Computed values

H₂/Mo(110) adsorption system
functional: RPBE//rev-vdW-DF2
remark: the same calculation in rev-vdW-DF2 missed its lab check
adsorption energy (negative if bound): -0.21 eV